Pt3PdSi2 [Amm2]; MACE-MPA-0 (machine-learned potential); cell volume per atom: 14.8 Å³ per atom
CrSi2 [I4/mmm]; AM05 (remark: doubtful: it includes the strain energy of another functional's geometry); formation enthalpy: -0.53 eV/atom; vs measured: CrSi2 (P6222): formation enthalpy = -80 kJ/mol, or -0.276 eV/atom (298 K)